Compound	System	Theory	Remark	Most stable coverage by energy per molecule (among 2.39, 2.98 and 3.98) [molecules/nm²]
bare wurtzite ZnO(10-10)	ordered monolayer of the carboxylic acid C13H23F3O2 (R-COOH → RCOO* + H*, R = 12,12,12-trifluorododecyl, H* on a surface anion)	optB88-vdW on rev-vdW-DF2 geometries	this kind of calculation missed its lab check	2.98